Simulation summary

- α-cristobalite SiO2(101) with a single-silanol density of 4.9 nm⁻², band of the Si-O stretch of O bonded to Mg and Si (the lower in wavenumber of 2 such; one mode per cell) at the reacting site before the step Mg-O-H* + Hf(NMe2)4 → Mg-O-Hf(NMe2)3* + HNMe2 (earlier: MgCp2 binds at O-H and loses Cp as CpH, then H2O replaces the grafted group's Cp with OH, releasing CpH), supercell cross-section 1.6 nm²: PBEsol (remark: not checked against measurements; other bonds also changed, which the equation doesn't show; rough, from few k-points) IR band intensity per simulation cell (sum over both field directions parallel to the surface) 360 km/mol
- NH2/NH-terminated amorphous Si3N4 (4.3 NH2/nm², 4.3 NH/nm²), band of the antisymmetric N-C stretch of CH3 bonded to N (mixed with the rock of CH3 bonded to N; the lower in wavenumber of 2 such; one mode per cell) at the reacting site after the step N-H* + Hf(NMe2)4 → N-Hf(NMe2)3* + HNMe2, supercell cross-section 1.2 nm²: PBEsol (remark: not checked against measurements; one small patch, and a learned potential made the glass; the product may have lower forms) absolute IR intensity A per cell (E-field perpendicular to the surface) 3.2 km/mol
- amorphous InGaZnO4 surface model (OH coverage = 6.9 nm⁻²), band of the antisymmetric C-H stretch of CH3 bonded to C (4 modes per cell) at the reacting site before the step O-AlMe(OiPr)* + H2O → O-Al(OH)(OiPr)* + CH4 (earlier: AlMe2(OiPr) monomer binds at O-H and loses Me as CH4), supercell cross-section 1.2 nm²: PBEsol (remark: not checked against measurements; one small patch, and a learned potential made the glass) absolute IR intensity A per cell (E-field perpendicular to the surface) 6.5 km/mol
- pristine Ru(0001) slab, band of the C-H stretch of CH3 bonded to C (the higher in wavenumber of 2 such; one mode per cell) at the reacting site after the step AlMe2(OiPr) → AlMe(OiPr)* + Me*, supercell cross-section 1.0 nm²: PBEsol (remark: not checked against measurements; the product may have lower forms) absolute IR intensity A per cell (E-field perpendicular to the surface) 8.0 km/mol
- H–Si(100)(2×1) with one Si–H bond per dimer atom, band of the bend of CH bonded to two C (the 7th highest in wavenumber of 7 such; one mode per cell) at the reacting site after the step Si-H* + CoCp2 → Si-C5H5* + CoH(C5H5), supercell cross-section 1.2 nm²: rev-vdW-DF2 (remark: not checked against measurements; the product may have lower forms) absolute IR intensity A per cell (E-field perpendicular to the surface) 1.2 km/mol
- pristine Mo(110) slab, band of the symmetric Mo-F stretch of F bonded to three Mo (one mode per cell) at the reacting site before the step F* + SiMe3* → SiMe3F (earlier: SiMe3F dissociates at its bond to F), supercell cross-section 1.1 nm²: rev-vdW-DF2 (remark: not checked against measurements) absolute IR intensity A per cell (E-field perpendicular to the surface) 1.8 km/mol
- H/Ge(110) (H-capped everywhere but the reacting site), band of the symmetric Ge-B stretch of BH2 bonded to two Ge (one mode per cell) at the reacting site after the step B2H6(g) → BH3* + BH3(g) (at two bonded surface atoms (bare Ge and bare Ge)), supercell cross-section 1.4 nm²: r2SCAN+rVV10 (remark: not checked against measurements; the product may have lower forms) absolute IR intensity A per cell (E-field perpendicular to the surface) 0.4 km/mol